Computed values

We ran DFT (r2SCAN) on Al3 V1 (I4/mmm) (at the lattice parameters of TaAl3) and found that its electronic DOS in a window of about ±0.2 eV centered on the Fermi energy is 0.173 states/eV per atom and its ⟨vF⟩ is 2.167 10⁵ m/s.